crystal & case & functional & remark & ¹⁷O C_Q [MHz] \\
\hline
InGaZnO₄ in the amorphous state & O atom (bonded to 1 In and 2 Ga; 3.88 Å from the defect) at interstitial H (charge -1; as a hydroxyl; nearest metals In at 2.5 Å, Ga at 2.6 Å, Ga at 2.7 Å, In at 2.8 Å and Ga at 2.9 Å) & LAK on r²SCAN geometries & such values missed their lab check; a learned potential made the glass; metals trap two of the electrons, and in HSE06 such forms are almost never as stable as charge +1 & 5.51 \\